[r²SCAN+rVV10] lone Cr atom on free-standing defective graphene with a two-atom vacancy, where the adatom comes to rest: Bader charge of Cr = 1.34 e, Hirshfeld spin population of Cr, N↑ − N↓ = 2.40 μB, spin moment of the whole cell (N↑ − N↓) = 2 μB, nearest-neighbour Cr–C distance = 1.99 Å
[r²SCAN+rVV10] Cr on free-standing 1L h-BN with a V_B under +4% biaxial strain (tensile), where the adatom comes to rest: Bader charge of Cr = 1.49 e, Hirshfeld spin population of Cr, N↑ − N↓ = 2.81 μB, spin moment of the whole cell (N↑ − N↓) = 3 μB, nearest-neighbour Cr–N distance = 1.84 Å